Computed values

Q: What does r2SCAN+rVV10 give for AuScSnSe3 [No. 62]?
A: The cell volume per atom is 24.5 Å3/atom.

Q: What does r2SCAN give for Sr3Ir3Ga8 [Immm]?
A: The Sr 4d PDOS at EF (states/eV/Sr atom) is 0.33, the Ir 5d PDOS at EF (states/eV/Ir atom) is 0.62, the Ga 4s PDOS at EF (states/eV/Ga atom) is 0.039 and the Ga 4p PDOS at EF (states/eV/Ga atom) is 0.34.

Q: What does r2SCAN give for BaPtCuAl [No. 160]?
A: The zz component of the Ba electric-field-gradient tensor in its principal axis system is -19.0 ×10²¹ V/m², the η of the EFG at Ba is 0.00, the abs(CQ) for Ba is 108 MHz, the position of the highest-frequency peak in the barium NQR spectrum is 54.2 MHz, the zz component of the Cu electric-field-gradient tensor in its principal axis system is 6.59 ×10²¹ V/m² and the η of the EFG at Cu is 0.00.

Task: estimate the HSE06 result for TlMnScBr6 [No. 163].
Answer: calculated energy gap 3.67 eV

Task: estimate the r2SCAN result for MgPtGa5 [No. 123].
Answer: cell volume per atom 17.6 Å3/atom

Q: What does r2SCAN give for MgAg2Ga2 [R-3m]?
A: The occupation n_4d per Ag atom is 9.8, the Ag 4d-band center vs. EF (occupied states) is -5.36 eV, the occupation n_4s per Ga atom is 1.5, the Ga 4s-band center vs. EF (occupied states) is -6.19 eV, the occupation n_4p per Ga atom is 2.6 and the Ga 4p-band center vs. EF (occupied states) is -3.43 eV.

Task: estimate the r2SCAN result for Sc4Cu2In5 [No. 10].
Answer: occupation n_5p per In atom 2.3 and In 5p-band center vs. EF (occupied states) -2.70 eV

Task: estimate the r2SCAN result for Sc5Ru3 [No. 193].
Answer: density of states at the Fermi energy 0.67 per eV per atom

Q: What does r2SCAN give for CaCu2Zn2 [No. 139]?
A: The L* value is 93, the a* is -3, the b* is 9 and the CIE 1976 a,b chroma is 9.

Task: estimate the r2SCAN shifted to the HSE06 gap+SOC result for Ra2OAtF [No. 12].
Answer: direct absorption onset at α = 1 μm⁻¹ 3.46 eV, calculated onset–gap separation (E_onset − E_gap) 0.10 eV, direct absorption onset at α = 10 μm⁻¹ 4.77 eV, direct-transition absorption coefficient α(589 nm) 0.00 per μm and ideal solar conversion efficiency of a 0.5 micron thick PV cell without phonon-assisted absorption 1.4 %

Task: estimate the r2SCAN result for W2CrMn5B2 [P4/mbm].
Answer: mean Bader atomic volume of tungsten 15.2 Å3, mean Bader atomic volume of chromium 11.2 Å3, mean Bader atomic volume of manganese 10.5 Å3 and mean Bader atomic volume of boron 9.0 Å3

Q: What does r2SCAN give for La3Ga3Al2 [No. 63]?
A: The dNN(Ga–Ga) is 2.45 Å, the closest Ga–Al contact distance is 2.54 Å, the closest La–Ga contact distance is 3.19 Å and the closest La–Al contact distance is 3.26 Å.